First-principles data

Q: What does r²SCAN ΔSCF give for a nearest-neighbor Ga(In)–O(i) pair in c-In2O3 (charge 0, on the In site with 6 O at 2.13 to 2.23 Å, atom: In with 7 O at 2.15 to 2.27 Å, 2.3 Å from the defect) (remark: such values missed their lab check, which had only other elements)?
A: The indium 3d core-electron binding energy minus its value at the same site in the defect-free lattice is 0.02 eV, the In 3d core-level shift with respect to the site-averaged pristine bulk value is 0.03 eV, the initial-state In 3d binding-energy shift with respect to the corresponding site in the pristine crystal is -0.03 eV and the final-state relaxation contribution to the In 3d BE shift from the perfect-lattice value at the same site is 0.05 eV.

Q: What does HSE06 give for a near-interface C dangling bond with three Si neighbours in SiO2 on the polar 4H-SiC surfaces (0.8 Å into the 4H-SiC from interface 2, the C face, (000-1), of 4H-SiC against SiO2, total charge 0, reaction: C• + HF → C-F + H) (remark: one path at one site in one model; not checked against measurements)?
A: The EIS relative to neutral DB + HF(g) is 0.72 eV, the energy of the transition state with respect to the neutral dangling bond plus free HF is 3.37 eV, the formation energy of the final state from the neutral dangling bond and gas-phase HF is 2.28 eV and the reaction energy referenced to isolated reactants, with the products fully separated is 2.19 eV.

Q: What does r²SCAN on r²SCAN+rVV10 geometries give for a C atom (bonded to H and 2 C, and to Zn of the surface) of intact adsorbed MgCp2 on clean amorphous InGaZnO4 surface (coverage 0.86 per nm²) (remark: one small patch, and a learned potential made the glass; partly dissociated, with a bond stretched by over 18%; at best metastable, as a reacted form is lower)?
A: The atoms-in-molecules (AIM) charge on C in the ground state is -0.26 e, the Q_Bader of C (final state, incl. core-hole charge) is -1.31 e and the ΔN_Bader of the adsorbate (core-hole state minus ground state, overestimates charge transfer) is 0.25.

Task: estimate the LAK on r²SCAN geometries result for an O atom (bonded to 3 Ga; 2.84 Å from the defect) at an O vacancy holding one H (charge +1; as H on metal; the missing O was bonded to 1 In and 2 Ga; nearest metals Ga at 1.8 Å, In at 2.2 Å, Ga at 2.3 Å, Ga at 3.4 Å and Ga at 3.7 Å) in amorphous In-Ga oxide (In:Ga = 1:5) (remark: such values missed their lab check; a learned potential made the glass).
Answer: ¹⁷O quadrupolar coupling constant C_Q 5.58 MHz

Q: What does ωB97M-V/C-PCM//B3LYP-D4 give for the aqueous reaction HF + Si(OH)3(OAl(OH)2(H2O)) → Si(OH)4 + AlF(OH)2(H2O) (undissociated molecules at 1 mol/L in pure water, no explicit solvent) (remark: checked against only a few measurements)?
A: The change in Gibbs energy on reaction at 25 °C is -31.5 kJ/mol.

Q: What does r2SCAN give for O-deficient, Al-doped monoclinic ZrO2 (P21/c), 6.25% of cation sites holding Al and 1.56% of O sites empty for charge neutrality (clamped to the polar phase's (001) plane at -2% biaxial strain, in its own lowest orientation, one quasi-random Zr30Al2O63 cell) (remark: not checked against measurements)?
A: The energy referenced to the polar Pca21 film is -33.0 meV per formula unit.

Task: estimate the harmonic transition-state theory on optB88-vdW//rev-vdW-DF2 result for the elementary step SiF3* + * → SiF2* + F* on Ru(0001) (remark: the same calculation in rev-vdW-DF2 missed its lab check on barriers).
Answer: base-10 logarithm of the forward reaction rate constant in s⁻¹ at 200 °C 1.3, base-10 logarithm of the forward reaction rate constant in s⁻¹ at 300 °C 3.4, base-10 logarithm of the forward reaction rate constant in s⁻¹ at 400 °C 4.8 and log10(k_rev/s⁻¹) at 300 °C, per site at unit coverages 9.3

Q: What does ωB97M-V//ωB97X-D3(BJ) give for the gas-phase reaction MnI2⁻ → MnI⁻ + I (remark: not checked against measurements)?
A: The dissociation energy at 0 K is 3.37 eV.

Task: estimate the optB88-vdW//rev-vdW-DF2 result for CH3CHO/δ-Ni2Si(100) (Ni-terminated, axes b < a < c) (remark: the same calculation in rev-vdW-DF2 missed its lab check).
Answer: E_ads (negative if bound) -0.97 eV and formation energy w.r.t. CH4(g) + H2O(g) + H2(g) 1.51 eV

Q: What does r²SCAN + T-matrix and Boltzmann transport give for Mo(Hf) in monoclinic HfO2 (charge +2, no free-carrier scattering, 1e20 defects/cm³, averaged over directions) (remark: this method missed its lab check on dopants that give free carriers; the defect's scattering is probably a little low; the host's anharmonic force constants fit less well than usual)?
A: The lattice thermal conductivity κL at room temperature including only the force-constant perturbation of the defect is 11.7 W/mK.

Task: estimate the LDA result for Y–Ti co-doped polar o-phase Hf0.5Zr0.5O2 (Pca2_1) with Y on 6.25% and Ti on 3.12% of cation sites, compensated by vacancies on 1.56% of O sites (stress-free, one quasi-random Zr15Hf14Y2TiO63 cell, uniform polarization reversal through the tetragonal structure) (remark: the same calculation in r2SCAN+rVV10 missed its lab check; real films switch at far lower fields).
Answer: intrinsic Ec from the steepest slope of the path (forward) 8.4 MV/cm and Ec,int from the path's maximum slope, backward direction 10.1 MV/cm

Task: estimate the DD-PBE0 result for substitutional F on the O site in amorphous In-Ga-O (In:Ga = 2:1) (Fermi level at the conduction band minimum, against ½F2 and ½O2) (remark: a learned potential made the glass; not checked against measurements; some of its traps are shallow in r2SCAN, and may ionise in a larger cell).
Answer: σ(E_f) over sites, q = -1 0.54 eV